Relaxed structures from a DFT study of these cases:
- C on O's site with added H near the interface of amorphous HfO2 on amorphous In3GaZn2O8
- C on O's site near the interface of amorphous HfO2 on amorphous In3GaZn2O8

They can include metastable forms and reference structures, such as a clean host or a free molecule. Learned potentials proposed many of the starting structures, and made any amorphous part.

A periodic cell (CGa10Hf40In30O159Zn20, charge +4), relaxed in r2SCAN:
260
Lattice="11 0 0 0 11 0 0 0 26.6804" pbc="T T T"
O 7.888 1.012 0.006
O 5.272 3.43 0.002
In 1.651 9.326 0.258
O 4.291 5.884 0.366
O 5 0.029 0.534
Ga 0.786 4.169 0.723
O 3.388 8.357 0.771
In 9.611 1.884 0.931
O 10.418 5.497 0.889
Zn 4.97 1.858 1
O 0.257 7.877 1.17
O 6.981 5.504 1.403
O 7.484 9.677 1.452
Zn 6.895 7.6 1.607
In 9.624 9.427 1.834
O 0.68 10.297 1.912
In 1.831 1.04 1.973
O 0.524 2.731 1.952
Zn 5.696 4.182 1.988
O 1.876 5.172 1.974
In 4.685 9.59 2.009
Zn 7.196 0.497 2.125
In 3.591 6.637 2.15
O 3.465 2.273 2.349
In 8.788 5.274 2.347
O 8.765 7.478 2.324
Ga 0.646 6.539 2.427
O 9.231 0.465 2.463
O 6.208 2.304 2.562
O 9.008 3.209 2.769
O 5.292 7.727 2.848
O 3.057 10.577 3.097
Zn 2.967 3.932 3.183
O 4.574 5.061 3.353
O 2 7.451 3.369
O 5.761 10.752 3.427
Zn 4.446 1.156 3.674
O 10.525 5.776 3.674
In 1.478 9.384 3.742
In 10.853 3.562 3.924
Zn 7.54 2.476 3.952
O 10.349 9.241 4.06
O 7.867 5.522 4.323
O 0.665 1.451 4.356
In 9.914 0.316 4.479
In 9.157 7.388 4.501
In 5.814 6.447 4.591
O 1.873 3.956 4.835
O 7.88 0.669 4.857
O 7.205 8.015 4.953
In 6.627 9.913 5.121
O 3.757 1.578 5.42
O 3.842 6.886 5.62
O 9.829 3.715 5.726
O 7.085 3.002 5.794
In 1.852 2.134 5.927
Ga 8.049 4.591 5.942
O 2.082 9.593 6.013
In 2.659 5.32 6.262
O 4.848 9.665 6.297
O 6.216 5.413 6.395
O 9.737 7.714 6.498
O 10.02 0.244 6.58
Ga 3.643 8.335 6.65
Ga 4.197 0.353 6.741
In 7.761 1.273 6.941
Zn 5.468 3.417 6.886
C 2.246 10.468 6.973
Zn 9.438 9.483 7.06
O 7.52 10.125 7.101
O 5.581 1.346 7.416
O 3.715 4.017 7.469
O 1.035 5.525 7.47
In 10.584 4.014 7.702
O 8.667 5.149 7.665
O 1.014 2.282 7.857
O 1.453 10.49 7.938
Ga 9.113 6.904 7.986
O 9.045 2.363 8.177
Zn 6.311 6.011 8.169
O 2.998 8.026 8.312
In 10.486 0.768 8.527
O 6.241 3.916 8.817
O 7.519 7.515 8.776
Zn 1.494 6.713 8.955
In 6.858 9.603 8.994
O 9.718 9.764 9.065
O 10.428 6.907 9.297
Zn 5.492 1.248 9.411
Zn 2.089 2.046 9.47
O 7.333 0.641 9.559
In 4.273 4.382 9.555
O 4.85 10.306 9.564
In 8.077 3.577 9.654
In 2.804 9.629 9.715
O 10.177 4.193 9.831
O 5.306 6.323 9.844
O 4 2.332 9.87
O 2.63 5.634 10.231
Ga 10.476 8.668 10.322
O 10.383 1.083 10.538
O 1.317 8.21 10.505
O 2.222 0.391 10.586
Ga 9.866 5.865 10.811
In 7.054 7.05 11.009
O 8.073 5.258 11.137
O 6.686 9.085 11.074
O 1.651 2.895 11.203
In 3.861 7.044 11.213
In 8.441 0.623 11.282
O 9.19 7.669 11.346
O 8.411 2.703 11.611
In 10.582 2.973 11.629
Ga 5.213 10.064 11.646
O 3.602 9.039 11.661
Zn 0.797 0.351 11.901
In 3.623 1.879 11.942
O 4.083 4.052 12.032
In 2.038 4.729 12.124
O 10.832 9.649 12.079
O 5.494 0.862 12.151
O 10.896 5.19 12.191
O 5.505 6.706 12.564
In 1.392 8.326 12.769
Zn 8.062 4.166 12.9
O 8.082 10.662 13.024
O 10.777 1.487 13.148
O 2.63 6.578 13.064
In 9.192 8.791 13.177
Ga 5.027 5.036 13.26
O 2.567 0.891 13.456
O 5.26 9.831 13.65
O 6.412 3.995 13.774
O 10.769 7.452 13.827
O 1.251 3.872 13.944
O 7.773 7.647 14.047
Zn 5.924 8.01 14.036
Hf 6.389 0.418 14.277
Zn 3.411 10.331 14.348
O 9.233 4.502 14.383
Hf 10.992 5.539 14.392
O 2.295 8.719 14.635
Zn 9.807 0.68 14.74
Hf 1.201 1.973 14.708
O 4.334 5.281 14.965
O 5.178 1.897 15.07
O 0.519 10.896 15.338
O 8.099 0.383 15.407
Hf 3.17 6.992 15.384
Zn 8.296 6.697 15.592
O 10.477 2.385 15.678
O 4.932 7.968 15.681
Hf 5.83 3.873 15.779
O 1.511 5.89 15.806
O 2.482 2.349 16.21
O 10.007 5.92 16.226
O 5.86 10.746 16.169
O 7.493 2.765 16.346
O 3.122 10.7 16.264
Hf 9.266 3.825 16.441
O 6.952 5.432 16.372
Hf 1.376 9.714 16.699
Hf 4.347 1.178 16.864
O 7.668 7.937 17.042
Hf 5.843 8.93 17.227
Hf 7.816 0.907 17.345
O 4.672 3.388 17.335
O 2.52 7.824 17.255
O 10.818 8.27 17.359
O 0.156 4.11 17.579
Hf 0.661 6.395 17.645
O 9.517 10.683 17.656
Hf 2.038 3.31 17.899
O 9.26 2.09 18.227
O 8.64 4.643 18.206
O 5.967 1.272 18.316
Hf 9.069 8.804 18.336
Hf 7.09 6.013 18.353
O 5.327 7.388 18.434
O 4.514 9.921 18.515
O 7.254 10.03 18.518
O 1.313 10.667 18.468
O 3.378 1.874 18.671
O 2.207 5.179 18.699
O 0.916 2.14 19.119
Hf 10.51 0.57 19.231
O 5.994 4.808 19.349
Hf 5.249 2.994 19.448
Hf 10.07 3.688 19.436
Hf 3.637 8.163 19.393
O 10.702 5.88 19.491
O 8.361 7.187 19.486
O 1.524 7.73 19.728
O 10.037 9.485 19.995
Hf 5.928 10.726 20.041
Hf 2.528 0.684 20.104
O 6.846 2.43 20.499
Hf 1.555 5.783 20.62
O 4.539 1.054 20.735
O 9.844 1.951 20.694
O 8.743 4.517 20.747
O 3.648 6.582 20.658
O 2.745 9.719 20.736
O 5.11 9.055 20.904
O 0.659 0.194 21.006
O 0.509 3.998 21.03
Hf 9.316 6.369 21.138
O 4.318 3.694 21.162
Hf 0.728 9.081 21.18
O 7.362 10.691 21.387
O 2.323 1.937 21.729
O 0.133 6.994 21.871
Hf 7.494 3.488 21.977
Hf 0.338 2.152 22.069
O 8.041 7.642 22.081
Hf 4.419 5.499 22.221
O 6.431 5.217 22.383
O 2.283 5.615 22.523
Hf 3.936 9.152 22.586
Hf 4.165 2.174 22.673
Hf 8.224 9.549 22.658
O 1.993 8.573 22.813
O 10.239 9.425 22.802
O 4.208 0.052 23.127
O 8.865 5.415 23.106
O 6.212 2.37 23.272
O 8.92 2.623 23.261
O 4.839 7.389 23.267
O 0.638 0.688 23.739
O 4.08 4.077 23.671
O 0.458 3.259 23.808
Hf 7.241 6.63 23.768
Hf 1.405 6.873 23.773
O 7.256 8.682 24.256
O 8.621 10.93 24.282
Hf 9.742 4.193 24.489
O 3.248 1.871 24.604
Hf 7.545 1.716 24.673
Hf 10.524 10.281 24.677
O 10.963 5.92 24.846
O 3.721 9.208 24.859
O 6.129 0.232 24.972
O 5.761 5.85 25.021
O 2.835 6.314 25.04
O 0.598 8.509 25.233
Hf 4.115 0.119 25.254
Hf 1.195 1.933 25.274
O 8.047 3.538 25.474
O 8.407 6.364 25.521
Hf 3.845 4.426 25.629
Hf 4.507 7.439 25.618
Hf 7.302 9.882 26.063
O 10.829 0.616 26.199
O 10.602 3.184 26.201
Hf 10.115 7.128 26.223
O 9.3 9.121 26.232
O 2.158 3.582 26.302
Zn 6.931 4.89 26.259
O 2.364 0.355 26.518
O 6.031 8.344 26.605

A periodic cell (CGa10Hf40In30O159Zn20, charge +4), relaxed in r2SCAN:
260
Lattice="11 0 0 0 11 0 0 0 26.6804" pbc="T T T"
O 5.204 3.306 0.028
In 1.716 9.256 0.2
O 4.31 5.811 0.349
O 5.038 10.962 0.506
Ga 0.816 4.056 0.74
O 3.436 8.281 0.76
In 9.604 1.838 0.919
O 10.497 5.386 0.925
O 0.44 7.754 1.125
Zn 4.966 1.755 1.155
O 6.994 5.403 1.401
Zn 6.917 7.479 1.489
O 7.408 9.664 1.49
O 8.882 7.36 1.756
In 9.583 9.415 1.773
O 0.657 10.198 1.84
O 0.546 2.606 1.931
In 1.832 0.933 1.969
Zn 5.708 4.095 1.964
O 1.925 4.974 2.038
In 4.788 9.496 1.974
In 3.621 6.519 2.139
Zn 7.199 0.46 2.234
In 8.82 5.211 2.316
O 9.246 0.415 2.427
O 6.405 2.293 2.432
Ga 0.7 6.388 2.367
O 3.511 2.063 2.554
O 9.098 3.179 2.798
O 5.334 7.606 2.778
O 3.026 10.372 3.028
Zn 3.037 3.785 3.273
O 4.62 4.954 3.367
O 2.054 7.245 3.361
O 5.698 10.726 3.471
In 1.432 9.156 3.571
O 10.521 5.789 3.654
Zn 7.554 2.512 3.939
In 10.924 3.498 3.932
Zn 4.149 0.768 3.953
O 10.277 9.138 3.952
O 0.665 1.324 4.292
O 7.918 5.524 4.301
In 9.905 0.236 4.446
In 5.854 6.41 4.55
In 9.214 7.329 4.516
O 7.268 8.022 4.685
O 7.903 0.67 4.769
O 1.915 3.73 4.922
In 6.686 9.889 5.115
O 3.557 1.154 5.74
O 9.925 3.786 5.744
O 3.943 6.735 5.677
O 1.937 8.964 5.741
O 7.217 3.062 5.766
In 1.667 1.829 6.025
Ga 8.165 4.631 5.954
O 4.83 9.558 6.186
In 2.696 5.178 6.259
O 6.33 5.456 6.424
O 9.671 7.718 6.495
Ga 3.582 8.276 6.548
O 10.034 0.444 6.596
C 1.245 9.702 6.585
In 7.947 1.281 6.872
Zn 5.608 3.468 6.898
Ga 4.479 0.195 7.013
Zn 10.247 9.476 6.955
O 7.541 10.167 7.024
O 5.793 1.461 7.268
O 1.911 10.511 7.306
O 3.862 4.048 7.53
O 1.082 5.511 7.456
In 10.621 4.035 7.74
O 8.701 5.183 7.728
O 1.014 2.328 7.934
Ga 9.061 6.985 8.007
Zn 6.136 6.294 8.05
O 9.091 2.409 8.242
O 2.976 7.993 8.268
In 10.571 0.804 8.68
O 7.461 7.622 8.744
In 6.714 9.722 8.819
O 4.579 10.549 8.781
Zn 1.495 6.709 8.914
O 10.03 9.761 8.934
O 6.2 3.649 8.993
Zn 5.622 1.622 9.257
O 10.422 6.957 9.296
Zn 2.122 2.128 9.531
In 2.724 9.721 9.472
O 7.23 0.626 9.578
In 8.13 3.695 9.636
In 4.293 4.401 9.591
O 5.287 6.356 9.78
O 10.223 4.253 9.896
O 1.54 0.297 9.998
O 3.985 2.291 10.026
O 2.636 5.642 10.205
Ga 10.552 8.715 10.32
O 1.388 8.18 10.536
O 10.11 1.14 10.658
Ga 9.864 5.944 10.817
O 6.429 9.165 10.844
In 7.026 7.168 10.926
O 8.06 5.385 11.11
In 3.782 7.211 11.081
O 1.623 2.862 11.29
O 9.146 7.797 11.299
In 8.178 0.775 11.361
O 3.634 9.294 11.41
O 8.33 2.844 11.669
In 10.515 3.006 11.688
Zn 0.677 0.419 11.778
Ga 5.242 10.114 11.849
O 4.083 4.179 12.049
In 3.822 2.084 12.137
In 1.997 4.789 12.075
O 10.862 9.664 12.084
O 5.61 0.918 12.216
O 10.88 5.283 12.219
O 5.45 6.878 12.483
In 1.366 8.342 12.787
Zn 8.013 4.331 12.902
O 2.667 6.653 12.979
O 7.943 10.594 13
O 10.798 1.501 13.187
In 9.185 8.835 13.165
Ga 4.98 5.241 13.258
O 2.617 0.948 13.381
O 6.349 4.154 13.747
O 5.218 9.862 13.721
O 1.268 3.946 13.939
O 10.742 7.503 13.857
O 7.77 7.655 14.027
Zn 5.932 8.029 14.074
Hf 6.424 0.441 14.35
O 9.223 4.538 14.384
Hf 10.977 5.586 14.41
Zn 3.348 10.415 14.383
O 2.308 8.759 14.623
Hf 1.223 2.045 14.677
Zn 9.879 0.707 14.827
O 5.167 1.934 15.03
O 4.314 5.373 14.98
O 8.154 0.387 15.41
Hf 3.164 7.064 15.431
O 0.593 10.947 15.357
Zn 8.294 6.74 15.6
O 10.521 2.445 15.677
O 4.942 8.022 15.705
Hf 5.827 3.923 15.753
O 1.5 5.957 15.807
O 2.498 2.384 16.201
O 9.992 5.949 16.242
O 5.895 10.806 16.212
O 7.482 2.773 16.294
O 3.151 10.728 16.3
Hf 9.254 3.851 16.441
O 6.952 5.46 16.37
Hf 1.388 9.746 16.743
Hf 4.354 1.239 16.878
O 7.663 7.972 17.045
O 4.688 3.414 17.316
O 2.535 7.876 17.273
Hf 5.839 8.962 17.269
Hf 7.812 0.926 17.359
O 10.829 8.298 17.371
O 0.148 4.144 17.578
Hf 0.653 6.412 17.673
O 9.52 10.706 17.658
Hf 2.02 3.331 17.9
O 9.246 2.117 18.211
O 8.627 4.658 18.196
O 5.966 1.306 18.327
Hf 9.072 8.824 18.347
Hf 7.089 6.037 18.36
O 5.331 7.412 18.452
O 4.515 9.94 18.547
O 7.258 10.061 18.537
O 1.318 10.692 18.489
O 3.373 1.906 18.675
O 2.202 5.195 18.699
O 0.899 2.16 19.107
Hf 10.502 0.588 19.248
O 5.984 4.838 19.344
Hf 10.062 3.706 19.439
Hf 3.641 8.178 19.439
Hf 5.248 3.027 19.465
O 10.692 5.891 19.494
O 8.364 7.205 19.485
O 1.522 7.736 19.737
O 10.036 9.505 19.996
Hf 2.522 0.703 20.12
Hf 5.918 10.743 20.07
O 6.836 2.455 20.509
Hf 1.547 5.792 20.648
O 4.527 1.067 20.744
O 9.83 1.965 20.685
O 8.719 4.526 20.726
O 3.642 6.589 20.683
O 2.731 9.733 20.758
O 5.096 9.062 20.926
O 0.648 0.208 21.008
O 0.493 4.008 21.03
O 4.301 3.71 21.164
Hf 9.304 6.366 21.153
Hf 0.72 9.087 21.204
O 7.357 10.696 21.398
O 2.306 1.951 21.734
O 0.121 6.984 21.875
Hf 7.498 3.502 22
Hf 0.314 2.159 22.088
O 8.023 7.623 22.084
Hf 4.404 5.501 22.256
O 6.418 5.219 22.391
O 2.263 5.62 22.543
Hf 3.91 9.144 22.616
Hf 4.16 2.171 22.678
Hf 8.219 9.533 22.659
O 1.972 8.555 22.828
O 10.235 9.405 22.786
O 4.194 0.042 23.127
O 8.858 5.389 23.096
O 6.208 2.369 23.263
O 8.933 2.618 23.253
O 4.826 7.388 23.296
O 0.621 0.677 23.721
O 4.067 4.056 23.669
O 0.456 3.263 23.817
Hf 7.245 6.614 23.793
Hf 1.357 6.856 23.824
O 8.63 10.915 24.246
O 7.279 8.665 24.264
Hf 9.739 4.199 24.524
O 3.244 1.855 24.597
Hf 7.557 1.687 24.654
Hf 10.515 10.256 24.679
O 6.131 0.207 24.931
O 10.925 5.914 24.913
O 3.699 9.2 24.88
O 5.746 5.802 25.009
O 2.81 6.293 25.055
O 0.566 8.491 25.232
Hf 4.124 0.118 25.262
Hf 1.187 1.899 25.265
O 8.038 3.502 25.472
O 8.392 6.287 25.525
Hf 3.853 4.355 25.639
Hf 4.486 7.4 25.615
Hf 7.273 9.89 26.077
O 10.848 0.574 26.187
O 10.592 3.127 26.194
Zn 6.911 4.838 26.248
O 9.284 9.131 26.235
O 2.16 3.524 26.289
Hf 10.05 7.115 26.353
O 2.384 0.331 26.529
O 7.926 0.953 26.625
O 6.04 8.298 26.569

A periodic cell (CGa10Hf40In30O159Zn20, charge +4), relaxed in r2SCAN:
260
Lattice="11 0 0 0 11 0 0 0 26.6804" pbc="T T T"
In 1.693 9.298 0.253
O 4.308 5.798 0.36
O 5.012 0.086 0.571
Ga 0.847 4.109 0.73
O 3.431 8.318 0.78
In 9.655 1.852 0.91
O 10.531 5.429 0.917
Zn 4.961 1.941 1.117
O 0.376 7.835 1.152
O 6.963 5.367 1.414
Zn 6.896 7.461 1.446
O 7.414 9.636 1.452
O 8.847 7.337 1.728
In 9.598 9.384 1.76
O 0.58 2.661 1.9
Zn 7.182 0.514 1.986
In 1.881 0.993 1.988
O 1.933 5.061 2.047
In 4.814 9.557 1.969
O 0.698 10.259 1.953
In 3.627 6.573 2.135
In 8.836 5.23 2.28
O 9.21 0.41 2.393
Zn 5.849 4.175 2.376
Ga 0.699 6.472 2.39
O 3.541 2.176 2.545
O 6.386 2.345 2.482
O 9.117 3.197 2.761
O 5.352 7.664 2.792
O 3.112 10.463 3.079
Zn 2.996 3.862 3.299
O 2.052 7.34 3.379
O 5.83 10.816 3.438
O 4.571 5.059 3.495
O 10.53 5.794 3.652
In 1.509 9.262 3.711
Zn 4.289 0.895 3.905
Zn 7.682 2.419 3.91
In 10.94 3.519 3.932
O 10.266 9.07 3.892
O 0.637 1.442 4.197
In 10.035 0.168 4.314
O 7.886 5.57 4.264
In 9.219 7.316 4.528
In 5.791 6.562 4.629
O 7.292 8.073 4.82
O 8.126 0.692 4.911
O 1.922 3.745 4.965
In 6.703 9.955 5.086
O 3.83 1.348 5.721
O 7.123 3.09 5.684
O 9.861 3.758 5.714
O 3.831 6.924 5.681
In 1.811 1.715 5.941
Ga 8.116 4.642 5.899
O 1.763 9.46 5.899
O 4.789 9.628 6.127
In 2.695 5.262 6.249
O 6.326 5.521 6.409
O 10.764 10.707 6.385
O 9.694 7.612 6.534
Ga 3.373 8.469 6.545
C 1.234 10.589 6.598
In 7.844 1.409 6.872
Zn 5.563 3.495 6.889
Ga 4.571 0.252 7.012
O 7.652 10.207 7.046
Zn 9.479 9.39 7.136
O 5.852 1.5 7.381
O 3.91 4.209 7.528
O 1.074 5.54 7.459
In 10.681 3.998 7.678
O 8.685 5.05 7.715
O 1.015 2.307 7.907
Zn 6.073 6.336 8.038
Ga 9.052 6.826 8.023
O 1.377 10.466 7.952
O 9.205 2.221 8.146
O 2.971 8.031 8.278
In 10.646 0.692 8.608
O 7.48 7.606 8.712
O 4.634 10.514 8.743
Zn 1.507 6.752 8.92
In 6.758 9.724 8.886
O 6.26 3.638 8.981
O 9.699 9.801 9.075
O 10.398 6.928 9.308
Zn 5.689 1.637 9.388
Zn 2.096 2.104 9.471
In 2.752 9.727 9.537
In 8.181 3.628 9.608
In 4.316 4.41 9.611
O 7.275 0.613 9.66
O 10.227 4.199 9.834
O 5.32 6.334 9.791
O 3.988 2.346 9.868
O 2.646 5.689 10.227
Ga 10.462 8.694 10.329
O 1.301 8.252 10.521
O 2.179 0.423 10.563
O 10.379 1.095 10.594
Ga 9.872 5.889 10.816
In 7.048 7.101 10.942
O 6.405 9.088 10.854
O 8.081 5.305 11.103
In 3.848 7.156 11.135
O 1.663 2.934 11.231
In 8.458 0.658 11.325
O 9.125 7.735 11.334
O 3.65 9.178 11.462
O 8.436 2.743 11.605
In 10.601 2.99 11.665
Zn 0.8 0.358 11.93
In 3.593 1.889 11.919
Ga 5.239 10.065 11.863
O 4.096 4.083 12.003
In 2.053 4.789 12.111
O 10.787 9.676 12.098
O 5.451 0.873 12.198
O 10.903 5.236 12.193
O 5.491 6.768 12.504
In 1.346 8.338 12.756
Zn 8.05 4.199 12.879
O 2.654 6.645 13.025
O 7.917 10.574 12.953
O 10.761 1.491 13.185
Ga 5.024 5.092 13.222
In 9.162 8.805 13.199
O 2.546 0.911 13.45
O 5.225 9.811 13.738
O 6.402 4.05 13.756
O 10.739 7.466 13.829
O 1.249 3.903 13.927
O 7.754 7.632 14.052
Zn 5.908 7.957 14.087
Hf 6.377 0.439 14.318
O 9.229 4.495 14.373
Hf 10.969 5.552 14.394
Zn 3.347 10.379 14.389
O 2.283 8.741 14.602
Hf 1.206 2.018 14.709
Zn 9.851 0.692 14.831
O 4.322 5.319 14.927
O 5.157 1.915 15.07
O 8.11 0.398 15.375
Hf 3.141 7.017 15.369
O 0.551 10.915 15.363
Zn 8.284 6.713 15.616
O 10.496 2.411 15.702
O 4.906 7.973 15.71
Hf 5.811 3.9 15.762
O 1.493 5.905 15.793
O 2.482 2.375 16.216
O 9.988 5.929 16.224
O 5.878 10.781 16.199
O 7.474 2.77 16.318
O 3.128 10.708 16.302
Hf 9.246 3.835 16.442
O 6.925 5.45 16.375
Hf 1.37 9.719 16.741
Hf 4.337 1.212 16.885
O 7.644 7.958 17.045
O 2.483 7.843 17.232
Hf 7.791 0.914 17.343
O 4.677 3.406 17.331
Hf 5.817 8.945 17.255
O 10.797 8.282 17.37
O 0.136 4.131 17.582
Hf 0.648 6.405 17.654
O 9.493 10.697 17.65
Hf 2.011 3.326 17.912
O 9.226 2.104 18.222
O 8.619 4.658 18.194
O 5.954 1.29 18.327
Hf 9.049 8.816 18.349
Hf 7.071 6.026 18.363
O 5.316 7.405 18.457
O 4.499 9.932 18.54
O 7.235 10.044 18.533
O 1.293 10.676 18.488
O 3.361 1.897 18.679
O 2.188 5.193 18.698
O 0.886 2.149 19.113
Hf 10.48 0.583 19.243
Hf 10.048 3.703 19.439
O 5.98 4.826 19.361
Hf 3.637 8.178 19.448
Hf 5.237 3.015 19.464
O 10.684 5.896 19.489
O 8.342 7.199 19.49
O 1.521 7.743 19.739
O 10.017 9.502 19.996
Hf 2.503 0.696 20.114
Hf 5.907 10.735 20.064
O 6.822 2.435 20.515
Hf 1.535 5.795 20.64
O 4.513 1.057 20.742
O 9.815 1.966 20.692
O 8.705 4.523 20.728
O 3.635 6.574 20.667
O 2.72 9.737 20.764
O 5.077 9.056 20.928
O 0.629 0.206 21.008
O 0.484 4.01 21.027
Hf 9.294 6.366 21.148
O 4.288 3.703 21.156
Hf 0.709 9.089 21.197
O 7.342 10.68 21.398
O 2.294 1.945 21.729
O 0.11 6.997 21.87
Hf 7.488 3.49 21.997
Hf 0.307 2.16 22.082
O 8.02 7.619 22.095
Hf 4.397 5.5 22.238
O 6.409 5.208 22.404
O 2.256 5.641 22.538
Hf 3.899 9.162 22.626
Hf 4.146 2.166 22.67
Hf 8.209 9.53 22.664
O 1.957 8.581 22.836
O 10.222 9.411 22.794
O 4.211 0.053 23.141
O 8.856 5.383 23.093
O 6.193 2.367 23.273
O 8.903 2.614 23.274
O 4.787 7.392 23.302
O 4.033 4.061 23.644
O 0.605 0.685 23.724
O 0.445 3.266 23.81
Hf 7.251 6.591 23.809
Hf 1.351 6.875 23.817
O 7.271 8.648 24.267
O 8.608 10.913 24.277
Hf 9.728 4.203 24.526
O 3.206 1.844 24.576
Hf 7.522 1.708 24.68
Hf 10.516 10.258 24.676
O 10.924 5.921 24.897
O 3.705 9.228 24.895
O 6.129 0.194 24.966
O 5.738 5.811 25.017
O 2.79 6.314 25.064
O 0.579 8.506 25.249
Hf 4.124 0.143 25.288
Hf 1.181 1.914 25.261
O 8.052 3.508 25.502
O 8.395 6.29 25.527
Hf 3.857 4.363 25.609
Hf 4.466 7.406 25.601
Hf 7.295 9.858 26.041
O 10.847 0.574 26.198
O 10.611 3.155 26.19
O 9.296 9.132 26.224
O 2.184 3.526 26.3
Zn 6.774 4.707 26.29
Hf 10.048 7.112 26.33
O 5.274 3.213 26.421
O 2.376 0.348 26.552
O 6.009 8.321 26.561
O 7.912 0.973 26.674
